Calculated properties

Pd₆Ba₂SiAs (space group R3̄m) was studied in HSE, where its calculated band gap equals 0.00 eV. BiFr₂F₆ (space group P3̄m1) was studied in PET-MAD-S 1.6 (machine-learned potential) (remark: without LO-TO splitting), where its highest Γ-point phonon frequency equals 432 cm-1. The neutral point defect Va(Sn) (next to 3 Ge and 1 Sn) in SnGe (space group Cm) (36-atom host supercell) was studied in r²SCAN (remark: doubtful: a label or description may not fit the structure that was computed), where its density of electronic states g(E) within roughly 0.4 eV on either side of the Fermi level equals 0.212 states/eV per atom. Within LDA, a film with its surfaces parallel to the (100) planes of Ga₂Co₂Sr (roughly 10 Å in thickness, outermost Ga sites occupied by Sn) is found to have a net magnetization of 0.10 Bohr magnetons per atom. The (0 0 1) surface of VCoO₄ (space group C2/m) (film 5.9 angstroms in thickness) was studied in PBEsol+SOC (remark: doubtful: it includes the strain energy of another functional's geometry), where its surface energy γ equals 0.84 J/m^2. The point defect S(I) in Cr₂Se₂ClI (space group Pmm2) (1 out of 4) was studied in LDA, where its net spin magnetisation per cell equals 23 μ_B and its maximum site-projected spin moment equals 2.964 μ_B. Within r2SCAN+rVV10, Zr3Ni4Ge2Si2 (space group Immm) is found to have a density of electronic states g(E) within roughly 0.4 eV on either side of the Fermi level of 0.373 states/eV per atom. The neutral point defect In(S) in InSc₃S (space group Pm3̄m) (40-atom host supercell) was studied in r2SCAN+D3(BJ)-ATM, where its density of electronic states g(E) within roughly 0.4 eV on either side of the Fermi level equals 0.521 states/eV per atom. The neutral point defect Va(As) (site 4 of 4) in As₂OS₂ (space group P1) (30-atom host supercell) was studied in LDA, where its net spin magnetisation per cell equals 0.998 μ_B and its maximum site-projected spin moment equals 0.199 μ_B. CrAgBaTe₃ (space group P2₁/m) was studied in MACE-MPA-0 (machine-learned potential), where its wavenumber of the lowest-lying optical phonon at the Brillouin zone centre (negative if imaginary) equals 30.83 cm-1. Within r²SCAN, a neutral Pd vacancy in BaIr2PdGa4 (space group R-3m) (32-atom cell) is found to have a mean radial displacement of the defect's first coordination shell (positive outward) of -0.058 Å and a displacement d_max of the most displaced host atom of 0.225 Å. Y2PoTe (space group P4/mmm) was studied in rev-vdW-DF2, where its K_0 equals 61 GPa. Within r²SCAN, Zn substituting for Mg (site 2 of 3) in Ba2Mg4GaSn3 (space group C222) (1 in 12) is found to have a density of electronic states g(E) within roughly 0.4 eV on either side of the Fermi level of 0.330 states/eV per atom. Within SevenNet-0 (machine-learned potential), the neutral point defect Va(Ga) (site 2 of 4) in Al₂Ga₄P₅As (space group P3m1) (36-atom supercell, referenced to the pure elements) is found to have a ΔE_f of 3.06 eV. Within r²SCAN, AlZn₈Pt₆ (space group R3̄) is found to have a density of electronic states g(E) within roughly 0.4 eV on either side of the Fermi level of 0.364 states/eV per atom. The (100) surface of Ba2HgSbBi (space group Cmc21) (4.9 Å film) was studied in GGA-PBEsol, where its valence band maximum below the vacuum level equals 2.74 eV.